Cd5SnS5Te (P3m1) was studied in SevenNet-l3i5 (machine-learned potential) (remark: without LO-TO splitting), where its highest optical phonon frequency at Γ equals 249 1/cm. ScAu2O4 (I41/a) was studied in MACE-MPA-0 (machine-learned potential) (remark: without LO-TO splitting), where its highest optical phonon frequency at Γ equals 479 1/cm.